Rb₃PS₄ [Pnma, orthorhombic] was studied in r²SCAN+rVV10, where its vibrational free energy (50 K) equals 34 meV/atom, its vibrational free energy (100 K) equals 28 meV/atom, its vibrational free energy (200 K) equals 4 meV/atom, its vibrational free energy (298 K) equals -30 meV/atom, its vibrational free energy (600 K) equals -175 meV/atom and its vibrational free energy (1000 K) equals -426 meV/atom.

BiNiO₅As [P-1, triclinic] was studied in r²SCAN+U, where its vibrational free energy (50 K) equals 67 meV/atom, its vibrational free energy (100 K) equals 65 meV/atom, its vibrational free energy (200 K) equals 55 meV/atom, its vibrational free energy (298 K) equals 37 meV/atom, its vibrational free energy (600 K) equals -54 meV/atom and its vibrational free energy (1000 K) equals -229 meV/atom.

BaCo₂Ge₂ (barium cobalt germanide) [I4/mmm, tetragonal] was studied in r²SCAN, where its vibrational free energy (50 K) equals 29 meV/atom, its vibrational free energy (100 K) equals 25 meV/atom, its vibrational free energy (200 K) equals 5 meV/atom, its vibrational free energy (298 K) equals -27 meV/atom, its vibrational free energy (600 K) equals -166 meV/atom and its vibrational free energy (1000 K) equals -410 meV/atom.

Within r²SCAN, TaGdNaKO₅ [P4/nmm, tetragonal] is found to have a vibrational free energy (50 K) of 57 meV/atom, a vibrational free energy (100 K) of 54 meV/atom, a vibrational free energy (200 K) of 41 meV/atom, a vibrational free energy (298 K) of 20 meV/atom, a vibrational free energy (600 K) of -82 meV/atom and a vibrational free energy (1000 K) of -275 meV/atom.

W2Ga5 [P4/mbm] was studied in r²SCAN, where its vibrational free energy (50 K) equals 28 meV/atom, its vibrational free energy (100 K) equals 23 meV/atom, its vibrational free energy (200 K) equals 3 meV/atom, its vibrational free energy (298 K) equals -29 meV/atom, its vibrational free energy (600 K) equals -169 meV/atom and its vibrational free energy (1000 K) equals -415 meV/atom.

SrCaAs2 [P-62m] was studied in r²SCAN+rVV10, where its vibrational free energy (50 K) equals 26 meV/atom, its vibrational free energy (100 K) equals 22 meV/atom, its vibrational free energy (200 K) equals 0.0 meV/atom, its vibrational free energy (298 K) equals -33 meV/atom, its vibrational free energy (600 K) equals -177 meV/atom and its vibrational free energy (1000 K) equals -428 meV/atom.

Within r²SCAN, Na₃TlO₂ (sodium thallium oxide) [Pnma, orthorhombic] is found to have a vibrational free energy (50 K) of 39 meV/atom, a vibrational free energy (100 K) of 36 meV/atom, a vibrational free energy (200 K) of 20 meV/atom, a vibrational free energy (298 K) of -5 meV/atom, a vibrational free energy (600 K) of -125 meV/atom and a vibrational free energy (1000 K) of -343 meV/atom.

columbite Nb₂MgO₆ was studied in r²SCAN, where its vibrational free energy (50 K) equals 73 meV/atom, its vibrational free energy (100 K) equals 72 meV/atom, its vibrational free energy (200 K) equals 65 meV/atom, its vibrational free energy (298 K) equals 51 meV/atom, its vibrational free energy (600 K) equals -26 meV/atom and its vibrational free energy (1000 K) equals -183 meV/atom.

Within r²SCAN+rVV10, CsKYb2P2 [P4mm] is found to have a vibrational free energy (50 K) of 20 meV/atom, a vibrational free energy (100 K) of 12 meV/atom, a vibrational free energy (200 K) of -17 meV/atom, a vibrational free energy (298 K) of -58 meV/atom, a vibrational free energy (600 K) of -228 meV/atom and a vibrational free energy (1000 K) of -512 meV/atom.

Within r²SCAN, intermetallic La₄Pb₃ [I-43d, cubic] is found to have a vibrational free energy (50 K) of 13 meV/atom, a vibrational free energy (100 K) of 4 meV/atom, a vibrational free energy (200 K) of -31 meV/atom, a vibrational free energy (298 K) of -77 meV/atom, a vibrational free energy (600 K) of -265 meV/atom and a vibrational free energy (1000 K) of -573 meV/atom.

Within r²SCAN, Sr₃YIrO₆ (strontium yttrium iridium oxide) [R-3c, rhombohedral] is found to have a vibrational free energy (50 K) of 53 meV/atom, a vibrational free energy (100 K) of 51 meV/atom, a vibrational free energy (200 K) of 40 meV/atom, a vibrational free energy (298 K) of 20 meV/atom, a vibrational free energy (600 K) of -80 meV/atom and a vibrational free energy (1000 K) of -270 meV/atom.

Within r²SCAN+U, Rb₂Nb₆VCl₁₈ (rubidium niobium vanadium chloride) [R-3, rhombohedral] is found to have a vibrational free energy (50 K) of 35 meV/atom, a vibrational free energy (100 K) of 31 meV/atom, a vibrational free energy (200 K) of 14 meV/atom, a vibrational free energy (298 K) of -14 meV/atom, a vibrational free energy (600 K) of -142 meV/atom and a vibrational free energy (1000 K) of -370 meV/atom.

FeSnP₂O₈ [P2₁/m, monoclinic] was studied in r²SCAN+U, where its vibrational free energy (50 K) equals 90 meV/atom, its vibrational free energy (100 K) equals 89 meV/atom, its vibrational free energy (200 K) equals 82 meV/atom, its vibrational free energy (298 K) equals 68 meV/atom, its vibrational free energy (600 K) equals -6 meV/atom and its vibrational free energy (1000 K) equals -154 meV/atom.

CoZr₆Cl₁₅ (cobalt zirconium chloride) [Im-3m, cubic] was studied in r²SCAN, where its vibrational free energy (50 K) equals 34 meV/atom, its vibrational free energy (100 K) equals 30 meV/atom, its vibrational free energy (200 K) equals 12 meV/atom, its vibrational free energy (298 K) equals -17 meV/atom, its vibrational free energy (600 K) equals -147 meV/atom and its vibrational free energy (1000 K) equals -378 meV/atom.

Within r²SCAN, CsK2Yb(PO4)2 [P-3m1] is found to have a vibrational free energy (50 K) of 72 meV/atom, a vibrational free energy (100 K) of 69 meV/atom, a vibrational free energy (200 K) of 55 meV/atom, a vibrational free energy (298 K) of 34 meV/atom, a vibrational free energy (600 K) of -67 meV/atom and a vibrational free energy (1000 K) of -253 meV/atom.

BeAs2 [P21/c] was studied in r²SCAN, where its vibrational free energy (50 K) equals 54 meV/atom, its vibrational free energy (100 K) equals 51 meV/atom, its vibrational free energy (200 K) equals 39 meV/atom, its vibrational free energy (298 K) equals 18 meV/atom, its vibrational free energy (600 K) equals -84 meV/atom and its vibrational free energy (1000 K) equals -276 meV/atom.

ZnGaAlSe₄ (zinc gallium aluminum selenide) [I-4, tetragonal] was studied in r²SCAN, where its vibrational free energy (50 K) equals 32 meV/atom, its vibrational free energy (100 K) equals 28 meV/atom, its vibrational free energy (200 K) equals 9 meV/atom, its vibrational free energy (298 K) equals -21 meV/atom, its vibrational free energy (600 K) equals -156 meV/atom and its vibrational free energy (1000 K) equals -394 meV/atom.

Within r²SCAN, Zr₅NiSb₃ (zirconium nickel antimonide) [P6₃/mcm, hexagonal] is found to have a vibrational free energy (50 K) of 27 meV/atom, a vibrational free energy (100 K) of 24 meV/atom, a vibrational free energy (200 K) of 4 meV/atom, a vibrational free energy (298 K) of -28 meV/atom, a vibrational free energy (600 K) of -167 meV/atom and a vibrational free energy (1000 K) of -411 meV/atom.

Within r²SCAN+U, Ca₃ZnMnO₆ (calcium zinc manganese oxide) [R-3c, rhombohedral] is found to have a vibrational free energy (50 K) of 61 meV/atom, a vibrational free energy (100 K) of 60 meV/atom, a vibrational free energy (200 K) of 51 meV/atom, a vibrational free energy (298 K) of 35 meV/atom, a vibrational free energy (600 K) of -53 meV/atom and a vibrational free energy (1000 K) of -226 meV/atom.

WMo2O6 [P42/mnm] was studied in r²SCAN+U, where its vibrational free energy (50 K) equals 70 meV/atom, its vibrational free energy (100 K) equals 69 meV/atom, its vibrational free energy (200 K) equals 61 meV/atom, its vibrational free energy (298 K) equals 46 meV/atom, its vibrational free energy (600 K) equals -34 meV/atom and its vibrational free energy (1000 K) equals -196 meV/atom.

Y3MnO6 [Cmc21] was studied in r²SCAN+U, where its vibrational free energy (50 K) equals 60 meV/atom, its vibrational free energy (100 K) equals 59 meV/atom, its vibrational free energy (200 K) equals 50 meV/atom, its vibrational free energy (298 K) equals 33 meV/atom, its vibrational free energy (600 K) equals -57 meV/atom and its vibrational free energy (1000 K) equals -231 meV/atom.

Y₃Cu₄Si₄ (yttrium copper silicide) [Immm, orthorhombic] was studied in r²SCAN, where its vibrational free energy (50 K) equals 37 meV/atom, its vibrational free energy (100 K) equals 34 meV/atom, its vibrational free energy (200 K) equals 18 meV/atom, its vibrational free energy (298 K) equals -8 meV/atom, its vibrational free energy (600 K) equals -129 meV/atom and its vibrational free energy (1000 K) equals -350 meV/atom.

CuTlPO₄ [C2/c, monoclinic] was studied in r²SCAN, where its vibrational free energy (50 K) equals 75 meV/atom, its vibrational free energy (100 K) equals 72 meV/atom, its vibrational free energy (200 K) equals 58 meV/atom, its vibrational free energy (298 K) equals 37 meV/atom, its vibrational free energy (600 K) equals -62 meV/atom and its vibrational free energy (1000 K) equals -246 meV/atom.

Within r²SCAN, YNiB₄ (yttrium nickel boride) [I4/mmm, tetragonal] is found to have a vibrational free energy (50 K) of 90 meV/atom, a vibrational free energy (100 K) of 89 meV/atom, a vibrational free energy (200 K) of 84 meV/atom, a vibrational free energy (298 K) of 72 meV/atom, a vibrational free energy (600 K) of 5 meV/atom and a vibrational free energy (1000 K) of -135 meV/atom.